First-principles data

When a slab model of the monoclinic HfO2 (-101) surface (P21/c, free-standing, 8 cation layers) (at +1.5% biaxial strain, bare) is calculated with r2SCAN+rVV10 (remark: not checked against measurements), the spacing between cation layers 1 and 2 (counted from the surface, mean of both faces) is 1.684 Å, the spacing between cation layers 2 and 3 (counted from the surface, mean of both faces) is 1.823 Å, the spacing between cation layers 3 and 4 (counted from the surface, mean of both faces) is 1.968 Å and the spacing between cation layers 4 and 5 (counted from the surface, mean of both faces) is 1.857 Å.
When gaseous PH2(OMe) (name: methoxyphosphine) is calculated with ωB97M-V without VV10//ωB97X-D3(BJ) (remark: not checked against measurements), the mean static electronic polarizability is 6.75 Å³.
We ran r2SCAN on an O atom (bonded to 2 In and 1 Ga; 3.25 Å from the defect) at an O vacancy (charge +2; the missing O was bonded to 4 In; nearest metals In at 2.2 Å, In at 2.2 Å, In at 2.7 Å, In at 3.4 Å and In at 3.7 Å) in amorphous In-Ga-Zn oxide (In:Ga:Zn = 4:1:1) (remark: not checked against measurements; a learned potential made the glass; includes a lasting rearrangement of the glass; without the cell's charged background, about 0.2 eV higher per unit of positive charge; with the core hole its sign may differ) and found that its initial-state O 1s binding-energy shift (relative to its element's mean in the defect-free film) is -0.35 eV and its initial-state O 1s binding-energy shift (relative to the same atom without the defect) is -0.51 eV.
We ran rev-vdW-DF2 on HCOOH(ads) → COOH(ads) + H(ads) on Rh(111) at a CO precoverage of 9.9 nm⁻² (1.01 nm² cell) and found that its C-H distance in the transition state (breaking bond) is 1.27 Å, its magnitude of the transition state's imaginary frequency (rigid slab) is 208 cm-1, its net Bader charge on the adsorbate in the transition state is -0.05 e and its zero-point correction to the forward barrier is -0.15 eV.
When BH2OH(ads) on W(110) is calculated with rev-vdW-DF2, the shortest bond from adsorbate B to surface W is 2.30 Å, the shortest bond from adsorbate H to surface W is 1.95 Å, the shortest bond from adsorbate O to surface W is 2.26 Å, the B-H bond length within the adsorbate is 1.30 Å, the B-O bond length within the adsorbate is 1.47 Å and the O-H bond length within the adsorbate is 0.98 Å.
When MgCu4In [F-43m, no. 216] is calculated with PBEsol (remark: not checked against measurements), the ballistic conductance per area (across the (001) plane) is 0.845 ×10¹⁵ S/m², the ballistic conductance per area (across the (110) plane) is 0.890 ×10¹⁵ S/m², the ballistic conductance per area (across the (111) plane) is 0.851 ×10¹⁵ S/m² and the ballistic conductance per area (mean over all planes) is 0.871 ×10¹⁵ S/m².
We ran ωB97M-V without VV10//ωB97X-D3(BJ) on gaseous LaCl (name: lanthanum monochloride) (remark: a ground state's spin is unsure; spin-contaminated) and found that its dipole moment is 3.66 D.
When the etch step (*Ge)GeF3 + HCl(g) → *GeH + GeClF3(g) (HCl breaking the last Ge-Ge back bond; once the site has reacted with 2 HF) on (100) germanium with a 2×1 dimer reconstruction and every dimer atom singly H-terminated (1.28 nm² cell) is calculated with r2SCAN+rVV10 (remark: may include the relief of strain in an etched pit; other bonds change too), the zero-point correction to the reaction energy (from the separated reactants to the separated products) is 0.01 eV.
We ran PBEsol on r2SCAN+rVV10 geometries on the anatase polymorph of TiO2 with 4 Sc and 4 Sb incorporated substitutionally at Ti sites for every 8 formula units (lowest arrangement found, stress-free, space group I-4m2, the ideal anatase cell's axes a ≤ b) (remark: not checked against measurements) and found that its mean Born effective charge of Sb along a is 5.20 e, its mean Born effective charge of Sb along b is 5.20 e, its mean Born effective charge of Sb along c is 4.37 e, its mean Born effective charge of Sc along a is 3.67 e, its mean Born effective charge of Sc along b is 3.67 e and its mean Born effective charge of Sc along c is 3.73 e.
When the reaction Zr(N(CH3)2)2* + H* → Zr(N(CH3)2)* + HN(CH3)2* on Si-terminated ZrSi2(021) (axes c < a < b) is calculated with r2SCAN+rVV10//rev-vdW-DF2 (remark: the same calculation in rev-vdW-DF2 missed its lab check; the saddle is only one stage's, and another may be higher; DFT didn't follow the whole path), the activation barrier from the separately adsorbed reactants is 1.20 eV.
We ran B3LYP-D4/C-PCM on the intermediate in the aqueous cleavage of the Si-N bond of Si(OH)2-NH in the ring Si(OH)2NH(SiH2NH) (a cluster model of silicon nitride) by HF with H3O⁺ (3 further explicit waters, etchant at 1 mol/L, its parts already together, associative path; at this point: adduct) and found that its Si-N distance (bond to the leaving group) is 2.070 Å, its Si-F distance (new bond) is 1.675 Å and its angle between the new bond and the bond to the leaving group is 176 degrees.
When mixed 1/2⟨111⟩ dislocation (character angle 71°) with an He interstitial in Mo (molybdenum) [Im-3m, no. 229] (Burgers vector 1/2⟨111⟩, line along ⟨111⟩, glide plane (110), one defect per 8.1 Å of line) is calculated with PBEsol, the distance from He to its nearest atom (at the core) is 1.79 Å, the Löwdin charge of He (at the core) is 0.17 e, the distance of its best site from the core's centre is 1.5 Å and the excess Voronoi volume of its best site in the clean core is 6.2 %.